Relaxed structures from a DFT study of Cu substituting for Al at the coincidence interface of RhAl(110) with O-terminated α-quartz SiO2(0001)

They can include metastable forms and reference structures, such as a clean host or a free molecule. Learned potentials proposed many of the starting structures, and made any amorphous part.

A slab (Al60CuO72Rh61Si30, net moment 1.9 μB), relaxed in r2SCAN with the first 38 atoms held:
224
Lattice="0 8.4245 0 -14.8926 0 0 0 0 36.87" pbc="T T F"
Si -5.125 2.963 15.341
Si -7.641 7.001 15.289
Si -2.621 7.114 15.312
Si -10.2 2.523 15.372
Si -0.187 2.791 15.373
Si -12.622 6.789 15.406
O -1.437 8.027 15.895
O -3.936 3.695 16.121
O -11.61 2.44 16.175
O -14.025 6.661 16.205
O -8.972 6.839 16.205
O -6.437 7.47 16.239
O -1.427 2.673 16.416
O -6.325 2.757 16.416
O -9.073 2.814 16.507
O -14.063 3.468 16.507
O -3.625 6.866 16.564
O -11.574 7.216 16.624
Al -0.347 7.653 17.193
Al -12.498 3.417 17.413
Al -9.851 7.687 17.483
Al -3.614 3.521 17.828
Al -6.742 3.625 17.899
Al -0.682 3.595 17.859
Al -6.664 7.776 17.946
Al -9.608 3.59 18.023
Al -3.731 7.873 18.018
Rh -2.101 1.332 18.122
Al -12.581 7.77 18.12
Rh -14.122 1.272 18.214
Rh -8.294 1.284 18.189
Rh -11.154 1.368 18.217
Rh -5.258 1.433 18.183
Rh -11.219 5.459 18.215
Rh -14.065 5.607 18.196
Rh -8.239 5.644 18.19
Rh -5.18 5.597 18.221
Rh -2.212 5.625 18.195
O -2.748 1.04 6.5
O -8.439 1.5 6.645
O -6.132 5.412 6.63
O -11.151 5.583 6.607
O -4.101 1.059 6.682
O -13.621 1.514 6.816
O -1.944 4.702 6.779
O -10.152 6.412 7.568
O -5.232 6.357 7.579
O -12.612 2.355 7.749
O -7.538 2.226 7.77
Si -8.527 0.998 8.18
Si -3.429 1.28 8.245
Si -11.074 5.221 8.181
Si -6.108 5.151 8.225
Si -2.044 4.265 8.332
Si -13.464 1.126 8.383
O -2.78 2.788 8.408
O -10.4 3.884 8.718
O -7.962 8.018 8.659
O -12.761 8.188 8.823
O -2.747 8.323 8.808
O -5.372 3.911 8.885
O -9.789 1.353 9.118
O -0.624 3.975 9.097
O -2.641 5.587 9.11
O -4.756 1.389 9.219
O -7.347 5.527 9.182
O -12.264 5.626 9.189
O -14.656 1.448 9.415
Si -10.3 2.715 9.816
Si -7.879 6.907 9.822
Si -2.874 7.043 9.807
Si -12.75 6.988 9.908
Si -5.294 2.707 9.957
Si -0.333 2.79 10.141
O -11.739 2.403 10.496
O -9.328 6.582 10.476
O -14.214 6.785 10.519
O -4.344 6.967 10.496
O -6.757 2.419 10.595
O -1.68 2.393 10.93
O -9.271 3.174 10.97
O -1.809 7.323 11.014
O -6.887 7.451 10.975
O -4.26 3.16 11.122
O -11.75 7.337 11.132
O -14.118 3.275 11.211
Si -5.421 7.315 11.645
Si -12.655 2.885 11.743
Si -7.829 2.985 11.665
Si -10.259 7.104 11.691
Si -0.361 7.159 11.69
Si -2.862 2.931 11.886
O -9.689 0.087 12.223
O -7.355 4.411 12.238
O -5.078 0.289 12.392
O -12.021 4.199 12.415
O -14.749 0.049 12.515
O -2.446 4.347 12.542
O -12.724 1.697 12.84
O -0.383 5.969 12.781
O -5.462 6.131 12.751
O -7.977 1.952 12.902
O -10.266 6.045 12.927
O -3.006 1.81 13.031
Si -8.833 0.705 13.441
Si -6.4 4.995 13.406
Si -13.698 0.651 13.59
Si -4.081 0.746 13.585
Si -11.129 4.848 13.582
Si -1.36 4.96 13.558
O -5.506 3.806 14.016
O -0.426 3.776 14.144
O -3.325 7.839 14.069
O -7.843 8.045 14.074
O -10.203 3.737 14.289
O -12.767 7.931 14.273
O -9.878 1.15 14.602
O -7.311 5.573 14.606
O -12.12 5.423 14.739
O -14.468 1.421 14.797
O -4.811 1.446 14.836
O -2.076 5.684 14.799
Al -0.717 1.443 20.141
Al -6.707 1.46 20.132
Al -3.686 1.471 20.08
Rh -2.2 3.541 20.116
Rh -14.125 3.569 20.133
Al -6.684 5.682 20.124
Al -3.692 5.667 20.149
Al -0.727 5.673 20.113
Al -12.637 1.463 20.167
Al -9.66 1.45 20.17
Rh -11.14 3.547 20.188
Rh -8.149 3.575 20.158
Rh -5.186 3.57 20.158
Al -12.631 5.651 20.19
Al -9.665 5.678 20.162
Rh -14.134 7.744 20.189
Rh -11.118 7.768 20.184
Rh -8.162 7.78 20.185
Rh -5.187 7.797 20.159
Rh -2.22 7.8 20.167
Al -12.638 3.563 22.228
Al -9.658 3.57 22.23
Al -6.661 3.573 22.229
Al -3.695 3.566 22.208
Al -0.711 3.566 22.196
Rh -2.206 5.665 22.241
Al -12.634 7.777 22.221
Al -9.639 7.781 22.248
Al -6.683 7.788 22.222
Al -3.688 7.791 22.21
Al -0.728 7.778 22.227
Rh -14.123 1.459 22.253
Rh -11.142 1.462 22.286
Rh -8.164 1.482 22.273
Rh -5.182 1.467 22.253
Rh -2.21 1.48 22.255
Rh -14.13 5.673 22.27
Rh -11.139 5.678 22.279
Rh -8.158 5.673 22.273
Rh -5.187 5.69 22.258
Al -0.723 1.469 24.347
Rh -14.125 3.575 24.334
Rh -5.184 3.581 24.344
Rh -2.207 3.581 24.333
Al -3.695 5.68 24.343
Rh -14.121 7.79 24.332
Rh -5.19 7.791 24.341
Rh -2.212 7.783 24.322
Al -12.638 1.469 24.364
Al -9.658 1.474 24.372
Al -6.664 1.475 24.358
Al -3.688 1.473 24.359
Rh -11.142 3.581 24.354
Rh -8.162 3.578 24.355
Al -12.637 5.682 24.357
Al -9.646 5.681 24.366
Al -6.676 5.682 24.361
Al -0.721 5.681 24.358
Rh -11.139 7.786 24.352
Rh -8.161 7.795 24.353
Rh -14.129 1.46 26.41
Rh -11.147 1.473 26.429
Rh -8.161 1.472 26.421
Rh -5.18 1.477 26.425
Rh -2.193 1.454 26.415
Rh -14.11 5.699 26.399
Rh -11.137 5.684 26.422
Rh -8.165 5.686 26.427
Rh -5.19 5.68 26.415
Rh -2.221 5.691 26.394
Al -12.639 3.579 26.472
Al -9.655 3.577 26.49
Al -6.676 3.579 26.489
Al -3.689 3.574 26.478
Al -0.724 3.567 26.485
Al -12.624 7.793 26.467
Al -9.657 7.792 26.489
Al -6.675 7.79 26.483
Al -3.713 7.794 26.454
Al -0.718 7.8 26.48
Rh -14.105 3.689 28.445
Rh -11.153 3.56 28.477
Rh -8.171 3.576 28.482
Rh -5.19 3.576 28.482
Rh -2.229 3.687 28.474
Rh -14.125 7.685 28.492
Rh -2.228 7.705 28.473
Rh -11.155 7.805 28.479
Rh -8.168 7.791 28.479
Rh -5.187 7.798 28.468
Al -12.78 1.476 28.638
Al -9.66 1.473 28.617
Al -6.675 1.473 28.615
Al -3.609 1.474 28.611
Al -12.596 5.682 28.642
Al -9.67 5.682 28.627
Al -6.67 5.683 28.625
Al -3.724 5.685 28.649
Al -0.735 5.667 28.615
Rh -0.626 1.53 28.792
Al -0.789 8.255 30.368
Cu -2.164 2.187 30.522

A slab (Al60CuO72Rh61Si30, net moment 1.9 μB), relaxed in r2SCAN with the first 38 atoms held:
224
Lattice="0 8.4245 0 -14.8926 0 0 0 0 36.87" pbc="T T F"
Si -5.125 2.963 15.341
Si -7.641 7.001 15.289
Si -2.621 7.114 15.312
Si -10.2 2.523 15.372
Si -0.187 2.791 15.373
Si -12.622 6.789 15.406
O -1.437 8.027 15.895
O -3.936 3.695 16.121
O -11.61 2.44 16.175
O -14.025 6.661 16.205
O -8.972 6.839 16.205
O -6.437 7.47 16.239
O -1.427 2.673 16.416
O -6.325 2.757 16.416
O -9.073 2.814 16.507
O -14.063 3.468 16.507
O -3.625 6.866 16.564
O -11.574 7.216 16.624
Al -0.347 7.653 17.193
Al -12.498 3.417 17.413
Al -9.851 7.687 17.483
Al -3.614 3.521 17.828
Al -6.742 3.625 17.899
Al -0.682 3.595 17.859
Al -6.664 7.776 17.946
Al -9.608 3.59 18.023
Al -3.731 7.873 18.018
Rh -2.101 1.332 18.122
Al -12.581 7.77 18.12
Rh -14.122 1.272 18.214
Rh -8.294 1.284 18.189
Rh -11.154 1.368 18.217
Rh -5.258 1.433 18.183
Rh -11.219 5.459 18.215
Rh -14.065 5.607 18.196
Rh -8.239 5.644 18.19
Rh -5.18 5.597 18.221
Rh -2.212 5.625 18.195
O -2.751 1.035 6.499
O -8.439 1.499 6.645
O -6.135 5.409 6.628
O -11.154 5.582 6.606
O -4.104 1.058 6.682
O -13.624 1.512 6.815
O -1.944 4.702 6.778
O -10.154 6.41 7.567
O -5.232 6.354 7.576
O -12.614 2.353 7.748
O -7.537 2.224 7.769
Si -8.527 0.997 8.18
Si -3.43 1.279 8.244
Si -6.109 5.15 8.224
Si -11.075 5.219 8.18
Si -2.045 4.264 8.331
Si -13.467 1.124 8.382
O -2.78 2.787 8.406
O -10.401 3.881 8.716
O -7.963 8.016 8.658
O -12.765 8.185 8.82
O -2.747 8.322 8.807
O -5.372 3.909 8.883
O -9.788 1.351 9.118
O -0.625 3.974 9.096
O -2.641 5.586 9.11
O -4.755 1.387 9.22
O -7.346 5.526 9.182
O -12.265 5.624 9.189
O -14.658 1.446 9.415
Si -10.301 2.715 9.815
Si -7.878 6.906 9.822
Si -2.874 7.042 9.807
Si -12.751 6.986 9.907
Si -5.294 2.706 9.957
Si -0.334 2.789 10.14
O -11.739 2.402 10.496
O -9.327 6.581 10.476
O -14.213 6.782 10.521
O -4.344 6.966 10.496
O -6.758 2.419 10.594
O -1.681 2.394 10.93
O -9.271 3.175 10.969
O -1.808 7.323 11.013
O -6.887 7.452 10.974
O -4.261 3.161 11.122
O -11.749 7.338 11.129
O -14.118 3.273 11.211
Si -5.421 7.315 11.644
Si -12.656 2.884 11.743
Si -7.829 2.985 11.664
Si -10.259 7.104 11.69
Si -0.361 7.159 11.69
Si -2.863 2.931 11.886
O -9.689 0.086 12.223
O -7.355 4.411 12.238
O -5.077 0.289 12.392
O -12.022 4.199 12.415
O -14.749 0.049 12.514
O -2.446 4.347 12.542
O -12.723 1.697 12.84
O -0.384 5.97 12.782
O -5.463 6.131 12.751
O -7.978 1.952 12.901
O -10.267 6.045 12.926
O -3.006 1.811 13.031
Si -8.834 0.704 13.44
Si -6.4 4.995 13.406
Si -13.698 0.651 13.589
Si -4.081 0.746 13.585
Si -11.129 4.848 13.581
Si -1.36 4.96 13.559
O -5.506 3.806 14.017
O -0.426 3.776 14.144
O -3.324 7.839 14.069
O -7.843 8.046 14.074
O -10.203 3.737 14.289
O -12.768 7.931 14.273
O -9.878 1.15 14.602
O -7.311 5.573 14.606
O -12.121 5.423 14.739
O -14.468 1.421 14.796
O -4.811 1.446 14.835
O -2.077 5.683 14.8
Al -0.717 1.443 20.142
Al -6.707 1.459 20.132
Al -3.685 1.47 20.08
Rh -2.199 3.542 20.116
Rh -14.124 3.568 20.133
Al -6.684 5.681 20.123
Al -3.691 5.668 20.148
Al -0.727 5.673 20.112
Al -9.66 1.449 20.171
Al -12.637 1.462 20.167
Rh -11.14 3.546 20.187
Rh -8.149 3.574 20.158
Rh -5.186 3.569 20.156
Al -12.631 5.651 20.19
Al -9.665 5.677 20.161
Rh -14.134 7.744 20.19
Rh -11.118 7.767 20.185
Rh -8.162 7.779 20.185
Rh -5.187 7.797 20.158
Rh -2.219 7.8 20.168
Al -12.636 3.562 22.227
Al -9.659 3.568 22.229
Al -6.661 3.571 22.227
Al -3.695 3.566 22.205
Al -0.711 3.566 22.194
Rh -2.206 5.667 22.243
Al -12.634 7.777 22.221
Al -9.637 7.78 22.248
Al -6.684 7.787 22.222
Al -3.688 7.791 22.21
Al -0.728 7.778 22.228
Rh -14.123 1.458 22.256
Rh -11.144 1.46 22.288
Rh -8.164 1.48 22.274
Rh -5.182 1.465 22.252
Rh -2.21 1.481 22.256
Rh -14.129 5.672 22.27
Rh -11.139 5.677 22.279
Rh -8.158 5.672 22.274
Rh -5.187 5.69 22.255
Rh -14.122 3.574 24.333
Rh -5.184 3.579 24.335
Rh -2.206 3.582 24.33
Al -3.697 5.68 24.342
Rh -14.121 7.789 24.335
Rh -5.189 7.789 24.34
Rh -2.213 7.788 24.326
Al -12.643 1.468 24.374
Al -9.658 1.471 24.374
Al -6.662 1.472 24.36
Al -3.689 1.473 24.363
Al -0.723 1.468 24.353
Rh -11.142 3.578 24.355
Rh -8.164 3.575 24.353
Al -12.634 5.68 24.355
Al -9.646 5.679 24.366
Al -6.675 5.681 24.361
Al -0.721 5.682 24.356
Rh -11.137 7.785 24.352
Rh -8.16 7.794 24.355
Rh -14.136 1.454 26.427
Rh -11.146 1.47 26.434
Rh -8.162 1.468 26.425
Rh -5.181 1.483 26.427
Rh -2.194 1.463 26.428
Rh -14.107 5.698 26.399
Rh -11.137 5.679 26.421
Rh -8.164 5.684 26.428
Rh -5.188 5.67 26.413
Rh -2.218 5.696 26.392
Al -12.64 3.574 26.475
Al -9.655 3.574 26.49
Al -6.686 3.576 26.473
Al -3.69 3.576 26.466
Al -0.706 3.567 26.452
Al -12.615 7.792 26.46
Al -9.655 7.788 26.49
Al -6.667 7.788 26.485
Al -3.717 7.794 26.454
Al -0.721 7.804 26.477
Rh -14.124 3.663 28.442
Rh -2.198 3.674 28.441
Rh -11.153 3.555 28.479
Rh -8.166 3.571 28.48
Rh -5.191 3.57 28.484
Rh -14.105 7.69 28.479
Rh -2.234 7.69 28.474
Rh -11.15 7.797 28.48
Rh -8.159 7.785 28.48
Rh -5.179 7.791 28.466
Al -12.776 1.474 28.642
Al -9.655 1.463 28.619
Al -6.658 1.467 28.627
Al -3.565 1.453 28.649
Al -12.603 5.666 28.638
Al -9.666 5.679 28.623
Al -6.656 5.677 28.63
Al -0.722 5.665 28.589
Al -3.729 5.671 28.673
Rh -0.691 1.505 28.837
Al -0.736 8.129 30.333
Cu -3.645 3.331 30.407

A slab (Al60CuO72Rh61Si30, net moment 1.9 μB), relaxed in r2SCAN with the first 38 atoms held:
224
Lattice="0 8.4245 0 -14.8926 0 0 0 0 36.87" pbc="T T F"
Si -5.125 2.963 15.341
Si -7.641 7.001 15.289
Si -2.621 7.114 15.312
Si -10.2 2.523 15.372
Si -0.187 2.791 15.373
Si -12.622 6.789 15.406
O -1.437 8.027 15.895
O -3.936 3.695 16.121
O -11.61 2.44 16.175
O -14.025 6.661 16.205
O -8.972 6.839 16.205
O -6.437 7.47 16.239
O -1.427 2.673 16.416
O -6.325 2.757 16.416
O -9.073 2.814 16.507
O -14.063 3.468 16.507
O -3.625 6.866 16.564
O -11.574 7.216 16.624
Al -0.347 7.653 17.193
Al -12.498 3.417 17.413
Al -9.851 7.687 17.483
Al -3.614 3.521 17.828
Al -6.742 3.625 17.899
Al -0.682 3.595 17.859
Al -6.664 7.776 17.946
Al -9.608 3.59 18.023
Al -3.731 7.873 18.018
Rh -2.101 1.332 18.122
Al -12.581 7.77 18.12
Rh -14.122 1.272 18.214
Rh -8.294 1.284 18.189
Rh -11.154 1.368 18.217
Rh -5.258 1.433 18.183
Rh -11.219 5.459 18.215
Rh -14.065 5.607 18.196
Rh -8.239 5.644 18.19
Rh -5.18 5.597 18.221
Rh -2.212 5.625 18.195
O -2.75 1.039 6.5
O -8.437 1.5 6.645
O -6.126 5.417 6.633
O -11.153 5.581 6.605
O -4.103 1.057 6.682
O -13.622 1.514 6.815
O -1.945 4.702 6.778
O -10.154 6.41 7.565
O -5.226 6.357 7.586
O -12.613 2.354 7.749
O -7.536 2.225 7.77
Si -8.526 0.998 8.18
Si -3.43 1.279 8.244
Si -11.075 5.219 8.179
Si -6.106 5.152 8.227
Si -2.046 4.265 8.332
Si -13.467 1.124 8.382
O -2.78 2.787 8.407
O -10.4 3.882 8.715
O -7.963 8.016 8.658
O -12.765 8.185 8.82
O -2.747 8.322 8.807
O -5.372 3.909 8.885
O -9.788 1.352 9.118
O -0.625 3.974 9.096
O -2.643 5.586 9.11
O -4.756 1.387 9.22
O -7.345 5.527 9.183
O -12.264 5.625 9.189
O -14.658 1.447 9.414
Si -10.3 2.715 9.815
Si -7.878 6.906 9.822
Si -2.875 7.042 9.806
Si -12.75 6.987 9.906
Si -5.294 2.705 9.957
Si -0.334 2.79 10.139
O -11.738 2.402 10.496
O -9.327 6.582 10.475
O -14.213 6.783 10.521
O -4.344 6.967 10.496
O -6.757 2.418 10.595
O -1.681 2.393 10.93
O -9.271 3.176 10.969
O -1.808 7.322 11.013
O -6.887 7.452 10.975
O -4.261 3.16 11.123
O -11.749 7.338 11.129
O -14.117 3.273 11.21
Si -5.421 7.316 11.645
Si -12.655 2.884 11.742
Si -7.829 2.985 11.665
Si -10.259 7.104 11.69
Si -0.361 7.159 11.69
Si -2.863 2.931 11.886
O -9.689 0.086 12.223
O -7.354 4.411 12.237
O -5.077 0.29 12.392
O -12.022 4.199 12.416
O -14.749 0.049 12.514
O -2.446 4.347 12.542
O -12.724 1.697 12.839
O -0.383 5.97 12.782
O -5.463 6.132 12.751
O -7.978 1.952 12.901
O -10.267 6.045 12.926
O -3.005 1.81 13.031
Si -8.834 0.705 13.44
Si -6.4 4.995 13.406
Si -13.699 0.651 13.589
Si -4.081 0.746 13.585
Si -11.129 4.848 13.581
Si -1.36 4.96 13.558
O -5.506 3.807 14.017
O -0.426 3.776 14.144
O -3.325 7.839 14.069
O -7.843 8.046 14.074
O -10.203 3.737 14.289
O -12.768 7.931 14.273
O -9.879 1.15 14.602
O -7.311 5.573 14.606
O -12.12 5.423 14.739
O -14.468 1.421 14.796
O -4.811 1.446 14.836
O -2.077 5.683 14.799
Al -0.718 1.443 20.141
Al -6.707 1.459 20.132
Al -3.685 1.471 20.08
Rh -2.199 3.542 20.116
Rh -14.126 3.569 20.134
Al -6.684 5.681 20.124
Al -3.691 5.668 20.149
Al -0.727 5.674 20.113
Al -9.66 1.449 20.17
Al -12.637 1.463 20.166
Rh -11.141 3.546 20.184
Rh -8.148 3.574 20.158
Rh -5.185 3.57 20.156
Al -12.632 5.651 20.191
Al -9.664 5.677 20.162
Rh -14.135 7.743 20.19
Rh -11.118 7.767 20.184
Rh -8.162 7.779 20.184
Rh -5.187 7.796 20.16
Rh -2.22 7.8 20.169
Rh -5.182 1.467 22.25
Al -12.636 3.562 22.224
Al -9.661 3.568 22.226
Al -6.66 3.573 22.227
Al -3.695 3.567 22.207
Al -0.713 3.567 22.196
Rh -2.206 5.668 22.246
Al -12.634 7.776 22.22
Al -9.636 7.779 22.247
Al -6.683 7.787 22.223
Al -3.688 7.792 22.212
Al -0.729 7.778 22.23
Rh -14.122 1.459 22.254
Rh -11.143 1.46 22.287
Rh -8.165 1.481 22.272
Rh -2.21 1.481 22.255
Rh -14.131 5.673 22.273
Rh -11.139 5.676 22.278
Rh -8.156 5.672 22.275
Rh -5.187 5.69 22.258
Al -0.721 1.469 24.346
Rh -14.119 3.573 24.33
Rh -8.168 3.575 24.348
Rh -5.185 3.578 24.335
Rh -2.206 3.58 24.33
Al -3.695 5.68 24.346
Rh -14.121 7.789 24.333
Rh -11.137 7.784 24.349
Rh -5.188 7.794 24.342
Rh -2.214 7.792 24.33
Al -12.639 1.467 24.37
Al -9.659 1.47 24.373
Al -6.664 1.472 24.356
Al -3.691 1.476 24.363
Rh -11.142 3.578 24.354
Al -12.636 5.68 24.355
Al -9.645 5.679 24.366
Al -6.669 5.683 24.37
Al -0.728 5.683 24.367
Rh -8.16 7.794 24.354
Rh -14.131 1.454 26.42
Rh -11.146 1.47 26.433
Rh -8.164 1.467 26.422
Rh -5.186 1.496 26.422
Rh -2.189 1.477 26.417
Al -0.692 3.57 26.448
Rh -14.105 5.697 26.402
Rh -11.138 5.677 26.421
Rh -8.168 5.684 26.429
Rh -5.191 5.66 26.415
Rh -2.216 5.68 26.404
Al -12.64 3.573 26.477
Al -9.656 3.573 26.49
Al -6.702 3.579 26.462
Al -3.693 3.591 26.483
Al -12.612 7.791 26.457
Al -9.657 7.788 26.488
Al -6.669 7.789 26.486
Al -3.72 7.777 26.457
Al -0.719 7.804 26.476
Rh -5.215 3.508 28.514
Rh -11.155 3.551 28.48
Rh -8.167 3.575 28.484
Rh -2.189 3.624 28.481
Rh -14.123 3.67 28.453
Rh -14.093 7.674 28.48
Rh -2.223 7.722 28.456
Rh -11.15 7.794 28.478
Rh -8.172 7.775 28.48
Rh -5.189 7.85 28.457
Al -3.571 1.44 28.58
Al -12.779 1.47 28.638
Al -9.654 1.463 28.622
Al -6.692 1.453 28.633
Al -12.594 5.663 28.644
Al -9.669 5.673 28.628
Al -6.615 5.685 28.611
Al -0.756 5.669 28.586
Cu -3.762 5.706 28.66
Rh -0.676 1.486 28.798
Al -3.679 3.852 30.286
Al -0.735 8.123 30.323

A slab (Al60CuO72Rh61Si30, net moment 0.1 μB), relaxed in r2SCAN with the first 38 atoms held:
224
Lattice="0 8.4245 0 -14.8926 0 0 0 0 36.87" pbc="T T F"
Si -5.125 2.963 15.341
Si -7.641 7.001 15.289
Si -2.621 7.114 15.312
Si -10.2 2.523 15.372
Si -0.187 2.791 15.373
Si -12.622 6.789 15.406
O -1.437 8.027 15.895
O -3.936 3.695 16.121
O -11.61 2.44 16.175
O -14.025 6.661 16.205
O -8.972 6.839 16.205
O -6.437 7.47 16.239
O -1.427 2.673 16.416
O -6.325 2.757 16.416
O -9.073 2.814 16.507
O -14.063 3.468 16.507
O -3.625 6.866 16.564
O -11.574 7.216 16.624
Al -0.347 7.653 17.193
Al -12.498 3.417 17.413
Al -9.851 7.687 17.483
Al -3.614 3.521 17.828
Al -6.742 3.625 17.899
Al -0.682 3.595 17.859
Al -6.664 7.776 17.946
Al -9.608 3.59 18.023
Al -3.731 7.873 18.018
Rh -2.101 1.332 18.122
Al -12.581 7.77 18.12
Rh -14.122 1.272 18.214
Rh -8.294 1.284 18.189
Rh -11.154 1.368 18.217
Rh -5.258 1.433 18.183
Rh -11.219 5.459 18.215
Rh -14.065 5.607 18.196
Rh -8.239 5.644 18.19
Rh -5.18 5.597 18.221
Rh -2.212 5.625 18.195
O -2.747 1.036 6.499
O -8.44 1.499 6.644
O -6.135 5.41 6.628
O -11.154 5.582 6.606
O -4.1 1.055 6.681
O -13.623 1.513 6.816
O -1.945 4.703 6.779
O -10.154 6.41 7.567
O -5.233 6.355 7.576
O -12.614 2.353 7.749
O -7.538 2.224 7.768
Si -8.527 0.997 8.18
Si -3.429 1.279 8.244
Si -11.075 5.219 8.18
Si -6.109 5.15 8.223
Si -2.045 4.264 8.332
Si -13.467 1.124 8.382
O -2.779 2.787 8.406
O -10.401 3.881 8.716
O -7.963 8.016 8.658
O -12.765 8.185 8.82
O -2.747 8.322 8.808
O -5.371 3.91 8.883
O -9.789 1.351 9.118
O -0.624 3.973 9.095
O -2.641 5.586 9.11
O -4.756 1.388 9.219
O -7.346 5.526 9.182
O -12.265 5.624 9.189
O -14.658 1.446 9.415
Si -10.3 2.715 9.815
Si -7.878 6.906 9.822
Si -2.874 7.041 9.807
Si -12.751 6.986 9.907
Si -5.294 2.707 9.956
Si -0.333 2.789 10.14
O -11.738 2.402 10.496
O -9.327 6.581 10.476
O -14.214 6.783 10.521
O -4.344 6.966 10.496
O -6.757 2.419 10.594
O -1.681 2.394 10.93
O -9.271 3.175 10.968
O -1.808 7.322 11.014
O -6.887 7.451 10.974
O -4.26 3.161 11.121
O -11.75 7.338 11.13
O -14.117 3.274 11.21
Si -5.421 7.315 11.644
Si -12.655 2.884 11.743
Si -7.829 2.985 11.664
Si -10.259 7.104 11.69
Si -0.36 7.159 11.691
Si -2.863 2.932 11.886
O -9.689 0.086 12.223
O -7.355 4.411 12.237
O -5.077 0.289 12.391
O -12.022 4.199 12.415
O -14.748 0.049 12.515
O -2.446 4.347 12.542
O -12.723 1.697 12.84
O -0.383 5.97 12.782
O -5.463 6.132 12.751
O -7.978 1.951 12.9
O -10.267 6.045 12.926
O -3.006 1.811 13.03
Si -8.833 0.705 13.44
Si -6.4 4.995 13.406
Si -13.698 0.651 13.589
Si -4.081 0.746 13.584
Si -11.129 4.848 13.581
Si -1.36 4.96 13.558
O -5.506 3.806 14.017
O -0.426 3.775 14.144
O -3.324 7.839 14.069
O -7.843 8.046 14.074
O -10.203 3.737 14.289
O -12.767 7.931 14.273
O -9.878 1.15 14.602
O -7.311 5.573 14.606
O -12.121 5.423 14.739
O -14.468 1.421 14.796
O -4.811 1.446 14.835
O -2.077 5.683 14.8
Al -0.719 1.442 20.143
Al -6.704 1.459 20.135
Al -3.686 1.47 20.082
Rh -2.199 3.541 20.112
Rh -14.126 3.568 20.132
Al -6.681 5.681 20.126
Al -3.691 5.667 20.15
Al -0.729 5.673 20.115
Al -9.659 1.449 20.171
Al -12.637 1.462 20.167
Rh -11.141 3.545 20.183
Rh -8.148 3.574 20.156
Rh -5.184 3.569 20.153
Al -12.632 5.651 20.19
Al -9.664 5.677 20.161
Rh -14.137 7.744 20.19
Rh -11.117 7.767 20.183
Rh -8.158 7.779 20.186
Rh -5.185 7.797 20.16
Rh -2.221 7.799 20.169
Al -12.636 3.562 22.224
Al -9.66 3.568 22.226
Al -6.657 3.572 22.227
Al -3.695 3.566 22.211
Al -0.715 3.566 22.195
Rh -2.209 5.662 22.241
Al -12.634 7.776 22.218
Al -9.635 7.78 22.245
Al -6.676 7.787 22.23
Al -3.689 7.79 22.218
Al -0.732 7.777 22.233
Rh -14.122 1.459 22.253
Rh -11.144 1.46 22.285
Rh -8.164 1.482 22.272
Rh -5.179 1.471 22.251
Rh -2.213 1.484 22.255
Rh -14.129 5.671 22.268
Rh -11.139 5.676 22.276
Rh -8.158 5.67 22.27
Rh -5.183 5.684 22.254
Al -0.721 1.469 24.346
Rh -14.12 3.575 24.329
Rh -8.166 3.575 24.347
Rh -5.181 3.58 24.335
Rh -2.211 3.583 24.326
Rh -14.113 7.787 24.332
Rh -11.137 7.785 24.346
Rh -5.21 7.789 24.327
Rh -2.191 7.787 24.313
Al -3.692 1.446 24.393
Al -12.64 1.468 24.369
Al -9.658 1.471 24.371
Al -6.661 1.473 24.36
Rh -11.142 3.578 24.352
Al -12.634 5.68 24.352
Al -9.646 5.679 24.363
Al -6.676 5.682 24.356
Al -3.696 5.706 24.371
Al -0.723 5.681 24.355
Rh -8.169 7.795 24.35
Rh -14.125 1.455 26.418
Rh -11.146 1.472 26.431
Rh -8.171 1.47 26.421
Rh -5.204 1.512 26.446
Rh -2.166 1.501 26.424
Rh -5.21 5.648 26.425
Rh -14.103 5.697 26.399
Rh -11.139 5.678 26.419
Rh -8.171 5.684 26.424
Rh -2.198 5.66 26.413
Al -12.614 7.793 26.449
Cu -3.701 7.798 26.426
Al -12.642 3.574 26.474
Al -9.653 3.575 26.488
Al -6.692 3.577 26.471
Al -3.695 3.574 26.478
Al -0.702 3.568 26.457
Al -9.655 7.788 26.482
Al -6.652 7.792 26.472
Al -0.744 7.806 26.469
Al -3.583 1.377 28.512
Rh -11.154 3.555 28.477
Rh -8.166 3.574 28.488
Rh -14.126 3.663 28.454
Rh -2.213 3.654 28.526
Al -3.742 5.748 28.521
Rh -14.093 7.689 28.467
Rh -2.205 7.685 28.483
Rh -11.153 7.795 28.47
Rh -8.175 7.786 28.474
Rh -5.227 7.8 28.465
Al -12.771 1.473 28.633
Al -9.66 1.466 28.62
Al -6.693 1.459 28.642
Rh -5.2 3.561 28.564
Al -12.6 5.664 28.639
Al -9.67 5.677 28.624
Al -6.683 5.69 28.644
Al -0.706 5.667 28.598
Rh -0.675 1.491 28.822
Al -0.715 8.117 30.328
Al -3.672 3.568 30.363
